rSCAN gives BiCu$_2$SbS$_2$Cl$_4$ [Amm2, No. 38] (remark: doubtful: it includes the strain energy of another functional's geometry) an E$_f$ of -0.7 eV atom⁻¹.